- potassium gold selenide (KAuSe) (Cmcm, No. 63): r2SCAN+rVV10 rigidity modulus 9.1 GPa, modulus of elasticity in tension 23.7 GPa, Poisson's ratio ν 0.30, volumetric mass density 6.11 g/cm^3, modulus of hydrostatic compression 19.1 GPa, Ranganathan–Ostoja-Starzewski anisotropy index 3.4
- C10H10N6O (C2/c): r2SCAN+rVV10 density of states effective mass for electrons 6.6 m0, effective density of states for electrons at T = 300 K 4.2e+20 cm^-3, energy separation between the two lowest conduction bands 0.24 eV, hole effective mass mh* 3.7 m0, hole density-of-states effective mass 3.3 m0, effective density of states for holes at T = 300 K 1.5e+20 cm^-3
- potassium barium uranium bromide (KBaUBr6) (P-31c, No. 163): r2SCAN+U Ba quadrupolar coupling constant CQ (absolute value) 25.9 MHz, position of the highest-frequency peak in the barium NQR spectrum 13.0 MHz, principal EFG component Vzz at the Br site -7.24 ×10²¹ V/m², asymmetry parameter η of the Br EFG tensor 0.78, Br quadrupolar coupling constant CQ (absolute value) 54.0 MHz, position of the highest-frequency peak in the bromine NQR spectrum 29.6 MHz
- sodium copper indium selenide (NaCuIn2Se4) (I-4, No. 82): r2SCAN+rVV10 closest Cu–Se contact distance 2.43 angstrom, closest In–Se contact distance 2.60 angstrom, closest Na–Se contact distance 2.75 angstrom